Computed values

XeF2 on clean Cu2O(111), coverage 0.81 per nm², reacted: split into Xe (on Cu) and 2 × F (on Cu), 2 Xe-F bonds opened
functional: HSE06-D3//r²SCAN+rVV10
remark: not checked against measurements; the gap nearly closes, so it's sensitive to the cell and method; distant slab atoms move, so it may depend on the cell's size; the surface is metastable, as it has a lower form
reactive adsorption energy from the gas (negative if exothermic): -4.98 eV

bare W(110), surface W atom (bonded to 10 W, and to O of the adsorbate; level with the adsorbate-free surface's top heavy atom; one of 2 alike) beside reacted N2O (split into N2 (on W) and O (on W)), coverage 0.88 per nm²
functional: r²SCAN on r²SCAN+rVV10 geometries
remark: other products may be lower
Bader charge of W (ground state): 0.33 e
Bader charge of W (with the core hole, counting its charge): -0.24 e
range of the initial-state W 4f7/2 shifts over the like atoms (highest less lowest): 0.25 eV

wurtzite AlN with Mg on 16.7% of the cation sites and Hf on 16.7% of the cation sites, (0001) film at -1% biaxial strain, one quasi-random Al32Mg8Hf8N48 cell
functional: r²SCAN
remark: the same calculation in r2SCAN+rVV10 missed its lab check
electromechanical coupling kt²: 12.9 %

star-C4 adsorbed on Si-terminated NbSi2(10-12), star-C4: three bare carbon atoms around a fourth
functional: rev-vdW-DF2
net Bader charge on the adsorbate: -4.49 e
work function change on adsorption (one adsorbate per 1.53 nm²): -0.01 eV
highest harmonic wavenumber of the adsorbate: 1225 cm-1

H adatom on Mo(110) precovered with 10.7 Si atoms per nm², cell cross-section 1.12 nm^2
functional: rev-vdW-DF2
remark: this method missed its lab check on clean surfaces
formation energy (against H2(g)): -0.48 eV
change in adsorption energy from the clean surface (positive if weaker): 0.23 eV

an isolated pair of neutral V and Br atoms, lowest electronic state found, spin-unrestricted
functional: scalar-relativistic LDA
remark: unlike r2SCAN's
net number of unpaired spins (1.6 Å apart): 2

ordered Ge0.25Si0.75 [P-4m2], niobium substitutional on silicon, ordered alloy, 2g site coordinated by 2 Si and 2 Ge, mean distance 2.38 Å
functional: G₀W₀@r²SCAN + r²SCAN relaxation energies
remark: less sure for a partly filled d or f shell; a charge may not be stable; not converged with the cell's size; not checked against measurements
transition level above valence band (+1/0): 0.42 eV

H-covered Ge(001)-2×1, with its top layer of Si, reaction H* + H* → H2(g) (recombinative desorption) at the two atoms of one dimer (Si-H and Si-H), periodic surface cell, 2.56 nm²
functional: transition-state theory on r²SCAN+rVV10
remark: this method missed its lab check on barriers
log10 of the rate constant of crossing the barrier in s⁻¹ (300 °C): -9.1
log10 of the rate constant of crossing the barrier in s⁻¹ (400 °C): -5.7
log10 of the rate constant of crossing the barrier in s⁻¹ (500 °C): -3.2

bare Ru(0001), reaction Et* + H* → C2H6 (ligand's removal by adsorbed hydrogen; following C2H6 → Et* + H*), 1.01 nm² cell
functional: r²SCAN+rVV10
zero-point correction to the activation barrier: -0.01 eV
zero-point correction to the reaction energy (to the separated products): 0.15 eV

amorphous In-Ga-Zn oxide (In:Ga:Zn = 1:3:2), O atom (of a hydroxyl; neighbours Ga at 1.94 Å (which has 5 O), Ga at 2.00 Å (5 O); H at 0.971 Å; 0.97 Å from the defect) at an O vacancy holding two H (charge +2; as one H on metal and a hydroxyl; the missing O was bonded to 1 In, 1 Ga and 2 Zn; nearest metals Ga at 1.7 Å, Zn at 2.1 Å, Zn at 2.3 Å, In at 2.8 Å and Ga at 3.5 Å)
functional: HSE06 ΔSCF on r²SCAN geometries
remark: a learned potential made the glass; without the cell's charged background, about 0.2 eV higher per unit of positive charge
core-level O 1s binding-energy shift (relative to its element's mean in the defect-free film): 2.18 eV

disilicon dinitride oxide (Si2N2O) [Cmc21], phosphorus substitutional on silicon, charge 0, spin 1/2, about C1 symmetry, nucleus: Si with 1 O at 1.62 Å and 3 N at 1.71 to 1.73 Å, 3.02 Å from the atom with the most spin
functional: PBEsol on HSE06 geometries
remark: this charge is never the stable one; the isotropic part lacks core polarization
isotropic ²⁹Si hyperfine coupling a: -34.2 MHz
axial ²⁹Si hyperfine coupling b (A∥ = a + 2b): -2.14 MHz

a-HfO2/a-SiO2 between TiN(001) electrodes with 1.7 extra O atoms per nm², O atom (bonded to 1 Al at 1.86 Å and 2 Hf at 2.07 to 2.09 Å; bonded to the added Al; 1.9 Å into the amorphous HfO2 from the electrode's outer plane) at Al on Ti's site (in the electrode's outer plane against the amorphous HfO2) in a stack
functional: PBEsol ΔSCF on r²SCAN geometries
remark: atoms' shifts narrowly missed their lab check; one small model of the interface
core-level O 1s binding-energy shift (relative to the same atom without the defect): 0.25 eV
initial-state part of the O 1s shift (relative to the same atom without the defect): -0.14 eV
final-state (screening) part of the O 1s shift (relative to the same atom without the defect): 0.39 eV

tantalum nitride (TaN) [P-6m2], freestanding [10-10]-oriented nanowire, 0.73 nm in diameter,, wire stoichiometry Ta10N10, 20 atoms in the 1D unit cell
functional: r²SCAN
remark: not checked against measurements; magnetic here, unlike the bulk, perhaps spuriously
excess energy over the bulk crystal (0 K): 1.234 eV/atom
excess energy per nominal surface area (0 K): 3.37 J/m²

SiO2 [P3121], α-quartz structure, in tension along [2-1-10], other stresses relaxed
functional: r²SCAN
Young's modulus (at small strain): 75 GPa

reaction Ti(CH3)2Cp2* → Ti(CH3)Cp2* + CH3* on Al-terminated Al3Ti(110)
functional: harmonic transition-state theory on RPBE//rev-vdW-DF2
remark: it probably has a faster way to split; an earlier saddle may be higher
log10 of the backward rate constant in s⁻¹ (300 °C, per site at unit coverages): 11.7
log10 of the reaction probability per collision from the gas (300 °C): -7.7

pair of neutral Ne and Ti atoms in vacuum, classical trajectories on the repulsive branch of the lowest potential curve found, at the stated c.m. energy
functional: scalar-relativistic CCSD(T)
remark: not checked against measurements
momentum-transfer cross section (at 100 eV): 2.56 Å²
momentum-transfer cross section (at 300 eV): 1.37 Å²
momentum-transfer cross section (at 1000 eV): 0.656 Å²
momentum-transfer cross section (at 3000 eV): 0.277 Å²

NiSi2 [Fm-3m], r2SCAN structure
functional: r²SCAN + Boltzmann transport with a constant mean free path
remark: this method missed its lab check; the mean Hall coefficient's sign depends on the scattering that is assumed; the bands' parts of the mean Hall coefficient nearly cancel, so unequal scattering could change even its sign
ordinary weak-field Hall coefficient at 295 K (negative if electron-like): -0.689 ×10⁻¹⁰ m³/C

AlN(10-10) with all Al on-top sites singly occupied by NH2 and all N on-top sites by H, band of the scissor of NH2 bonded to Al (4 modes per cell) at the reacting site after the step N-H* + HfCl4 → N-HfCl3* + HCl, supercell cross-section 0.9 nm²
functional: GGA-PBEsol
remark: not checked against measurements; the product may have lower forms
infrared intensity (per cell, field normal to the surface): 31 km/mol

N(CH3)2 on Al/Rh-terminated RhAl(110)
functional: rev-vdW-DF2
net Bader charge on the adsorbate: -0.62 e
work function change on adsorption (one adsorbate per 1.01 nm²): -0.64 eV
highest harmonic wavenumber of the adsorbate: 2964 cm-1

loss of one Cl atom from adsorbed SiCl3 to the Rh(211) surface, leaving SiCl2* and Cl*
functional: RPBE//rev-vdW-DF2
remark: no saddle was found on the path; the top lies below the separated reactants or products
energy of the proposed path's top above the adsorbed reactant: -0.31 eV

Ge-substituted anatase TiO2 (4 Ge on Ti sites per 8 formula units), quasi-random site occupation (one cell), zero-stress geometry
functional: HSE06 on r²SCAN+rVV10 geometries
remark: the same calculation in r2SCAN+rVV10 missed its lab check; these methods wrongly put other TiO2 phases below rutile
energy relative to the rutile phase: 28.6 meV per formula unit

W-doped SnO2 (P42/mnm, 6.25% of Sn sites substituted, 1.7×10²¹ cm⁻³), neutral dopants in a periodic supercell, undoped r2SCAN lattice parameters, without SOC
functional: r²SCAN
remark: the same calculation in HSE06 missed its lab check; dopant states pin the Fermi level, so the carrier count is an estimate
optical effective mass along c (undoped host with as many electrons in rigid bands): 0.337 m_e
optical effective mass perpendicular to c (undoped host with as many electrons in rigid bands): 0.410 m_e

(111) surface of aluminum carrying 0.9 Br per nm² on the terrace, etch step *AlBr2 + *Br → AlBr3(g) (the Al is an adatom, and takes Br from the terrace), 1.10 nm^2 surface supercell
functional: rev-vdW-DF2//r²SCAN+rVV10
remark: not checked against measurements
activation barrier (from the start of the path): 0.04 eV
reverse barrier (from the adsorbed products): 0.28 eV
overall barrier (largest rise from any state to a later one, desorption included): 1.44 eV

gas-phase dissociation AlMe2(NH3) → AlMe2 + NH3
functional: B2GP-PLYP-D3(BJ)//ωB97X-D3(BJ)
remark: not checked against measurements
bond dissociation energy at 0 K: 0.82 eV